At the r2SCAN level, the (001) surface of MnCoGe (space group Pnma) (14.0 Å film) shows a specific surface energy of 2.08 J m⁻². According to EAM (force field), Fe6Co5Ni (space group P-3m1, #164) (remark: without LO-TO splitting) has a highest phonon wavenumber at q = 0 (without LO–TO splitting) of 288 cm^-1. At the LDA level, the (110) surface of MgScZr2 (space group Pmm2) (10.3 Å film) shows a DOS near EF (about ±0.2 eV) of 1.395 states/eV per atom. According to TM, Hf2GeSb (space group P6_3/mmc, #194) has a DOS near EF (about ±0.4 eV) of 0.464 states/eV per atom.